Calculated properties

r²SCAN+D3(BJ) gives Pt₂Sn₂S₅Se₃ (Pm) an a-axis length of 6.329 Å, a unit-cell edge length b of 3.663 Å and a c-axis length of 11.55 Å. hybrid DFT (HSE06) predicts that a neutral missing N atom (next to 2 Hf and 4 Ti) in MoTi₄HfN₆ (C2/m) (36-atom cell, from the pure elements) (remark: doubtful: it includes the strain energy of another functional's geometry) has a ΔE_f of 2.8 eV.